DFT results

Ti-for-Si substitution at the (131) twin interface in TiSi₂ with the C54 structure (substituting for Si 1.4 Å from the boundary plane, one antisite atom per 0.73 nm², with a the shortest axis and c the longest) was studied in r²SCAN (remark: not checked against measurements), where its solute binding energy relative to a substitutional site in bulk TiSi₂, negative if bound equals -0.38 eV.